Q: What does PET-OMat-S (machine-learned potential) give for Hf2ZrCo3 (P4/mmm, #123)?
A: The elastic constant C44 is 49.27 GPa, the Poisson's ratio (Hill average) is 0.325, the longitudinal speed of sound in a polycrystal is 4.374 km/s, the transverse speed of sound in a polycrystal is 2.225 km/s and the elastic Debye temperature is 295.2 K.

Task: estimate the DFT (LDA) result for a carbon-on-selenium substitution (CSe) in 2Ha-TaSe2 (1/16 substitution) (remark: doubtful: it includes the strain energy of another functional's geometry).
Answer: substitution energy 2.55 eV

Task: estimate the r2SCAN+rVV10 result for the (110) surface of Sr2Mn2SnO8 (C2/m) (5.2 Å film).
Answer: electron affinity 3.32 eV

Task: estimate the rev-vdW-DF2 result for TaNbMo2C2 (P3m1, #156).
Answer: density of states within about 0.4 eV of the Fermi level 0.388 states/eV per atom